First-principles data

Formula	Space group	System	Functional	G0W0 ionization potential [eV]	Depth of the G0W0 conduction band minimum below the vacuum level at the most stable surface [eV]	lab value
GeAsSe	Pnna	(001) surface	band alignment in G0W0 (on r2SCAN's bands)	6.61	4.06	-
calcite-type InBO3	R-3c	(10-14) surface	band alignment in G0W0 (on r2SCAN's bands)	9.18	3.53	-
(001)-oriented TlInBr4Cl2 surface	C2/m	-	band alignment in G0W0 (on r2SCAN's bands)	8.47	5.22	-
(10-1)-oriented brannerite cadmium metavanadate surface	-	-	band alignment in G0W0 (on r2SCAN's bands)	8.21	4.46	-
(10-14)-oriented CaPb(BO3)2 surface	R-3	-	band alignment in G0W0 (on r2SCAN's bands)	8.46	4.06	-
(103)-oriented HgCd2F6 surface	I4/mmm	-	band alignment in G0W0 (on r2SCAN's bands)	9.83	4.89	-
(0001)-oriented Ag2ZrBr6 surface	R-3	-	band alignment in G0W0 (on r2SCAN's bands)	7.83	4.28	-
GaOCl (gallium oxide chloride)	P4/nmm	(001) surface	band alignment in G0W0 (on r2SCAN's bands)	10.05	4.41	-
AgTaO3 (silver tantalate)	R-3c	(10-14) surface	band alignment in G0W0 (on r2SCAN's bands)	7.29	3.66	-
(001)-oriented WMo2O9 surface	P21/m	-	band alignment in G0W0 (on r2SCAN's bands)	9.69	6.37	-
LiInO2 (lithium indate)	Pna21	(010) surface	band alignment in G0W0 (on r2SCAN's bands)	8.00	4.20	-
stishovite (SiO2)	P42/mnm	(100) surface	band alignment in G0W0 (on r2SCAN's bands)	10.73	1.50	SiO2 (amorphous): ionisation energy = 9.4 eV; SiO2 (phase not stated): electron affinity = 0.9 eV